DFT results

r²SCAN+rVV10 gives Li-doped monoclinic ZrO2 (P21/c) with Li on 6.25% of cation sites and charge-compensating vacancies on 4.69% of O sites (stress-free, one quasi-random Zr30Li2O61 cell) an effective coordination number of lithium of 4.8, a mean bond length of lithium atoms of 2.091 Å, an effective coordination number of zirconium of 6.5, a mean bond length of zirconium atoms of 2.130 Å, an effective coordination number of oxygen of 3.4 and a mean bond length of oxygen atoms of 2.131 Å.